{"formula": "Ti5Mo", "sg": "P-1", "xc": "MACE-MPA-0 (machine-learned potential)", "volume per atom [Å^3/atom]": 16.7}
{"formula": "BaIn6AlGa", "sg": "P4mm", "xc": "GGA-PBEsol", "volume per atom [Å^3/atom]": 25.7}